1. Na<sub>2</sub>CoO<sub>3</sub> [No. 12]: r2SCAN mean atomic volume 10.0 Å^3/atom